Computed values

| Crystal | Case | Theory | Remark | ²⁷Al isotropic hyperfine coupling constant [MHz] | Axial part b of the aluminum-27 hyperfine interaction (A∥ = A$_{iso}$ + 2b) [MHz] |
|---|---|---|---|---|---|
| α-Al$_2$O$_3$ | H$_{\mathrm{i}}$, charge 0, spin 1/2, about S6 symmetry, nucleus: Al with 6 O at 1.89 to 1.97 Å and 1 H at 1.93 Å, 1.93 Å from the atom with the most spin, mean of 2 alike | r2SCAN on HSE06 geometries | this charge is never the stable one; the isotropic part lacks core polarization | -27.7 | 2.69 |
| AlN | Al$_{\mathrm{N}}$, charge 0, spin 1, about C3v symmetry, nucleus: Al with 3 N at 1.90 Å and 1 Al at 2.29 Å, 2.29 Å from the atom with the most spin | PBEsol on HSE06 geometries | the isotropic part lacks core polarization | -15.9 | -0.59 |